Computed values

We ran r2SCAN+rVV10 on the reaction Si2H6(g) → Si2H5* + H* (dissociative adsorption) at the two atoms of the upper terrace's last dimer (bare Si and bare Si) on otherwise H-terminated Si(001)-(2×1) with rebonded SB steps (4.73 nm² supercell) (remark: a bare dimer is flat rather than buckled in some state) and found that its Si-Si distance at the transition state (a bond that the reaction forms) is 2.92 Å, its H-Si distance at the transition state (a bond that the reaction forms) is 1.62 Å, its Si-H distance at the transition state (a bond that the reaction breaks) is 1.68 Å and its lower bound on the transition state's imaginary frequency is 106 cm-1.